Calculated properties

[BEEF-vdW] (100) TaV₂Co₅ surface (I4/mmm, tetragonal), 3.6 Å thick (remark: doubtful: it includes the strain energy of another functional's geometry): surface energy = 2.7 J/m2
[r2SCAN+rVV10] (110) FeRhPdZn surface (F4̄3m, cubic), 8.4 Å thick: surface energy = 2.1 J/m2
[optB88-vdW] HfTi2C2N (I4mm), (110) surface, 4.4 Å film (remark: doubtful: it includes the strain energy of another functional's geometry): surface energy = 1.9 J/m2
[r²SCAN] (100) Nb₄Pt surface (C2/m, monoclinic), 6.6 Å thick: surface energy = 3.4 J/m2
[r²SCAN] (112̄0) diyttrium carbide surface (P3̄m1, trigonal), 7.1 Å thick: surface energy = 1.2 J/m2
[DFT-LDA] V3C (Pnma), (100) surface, 8.2 Å film (remark: doubtful: it includes the strain energy of another functional's geometry): surface energy = 3.9 J/m2
[GGA-PBEsol] (100) TaNb₂Si₂ surface (P4/mbm, tetragonal), 6.7 Å thick: surface energy = 2.8 J/m2
[HSE] Ti2ZrMoC4 (R3m), (11-20) surface, 7.8 Å film (remark: doubtful: it includes the strain energy of another functional's geometry): surface energy = 3.3 J/m2
[r2SCAN-L] (110) tantalum monoxide surface (Pm3̄m, cubic), 9.9 Å thick (remark: doubtful: it includes the strain energy of another functional's geometry): surface energy = 2.8 J/m2
[HSE] (100) V₂RhGa surface (I4/mmm, tetragonal), 6.2 Å thick (remark: doubtful: it includes the strain energy of another functional's geometry): surface energy = 2.5 J/m2
[WC] (010) Pd₃AgTe surface (P2₁/m, monoclinic), 9.4 Å thick (remark: doubtful: it includes the strain energy of another functional's geometry): surface energy = 1.0 J/m2
[r²SCAN] (110) CuZnAs surface (F4̄3m, cubic), 8.1 Å thick: surface energy = 0.8 J/m2
[HSEsol] Ni2AgIn2 (P3m1), (11-20) surface, 4.3 Å film (remark: doubtful: it includes the strain energy of another functional's geometry): surface energy = 1.2 J/m2
[GGA-PBEsol] (100) Cs₂Te₃ surface (Immm, orthorhombic), 4.4 Å thick: surface energy = 0.2 J/m2
[PET-OMat-S (machine-learned potential)] (101̄0) Zr₂NbCN₂ surface (P3̄m1, trigonal), 11.1 Å thick: surface energy = 2.3 J/m2
[MEAM (force field)] (010) MnFe₂Co₈Ni surface (Cmm2, orthorhombic), 15.7 Å thick: surface energy = 2.1 J/m2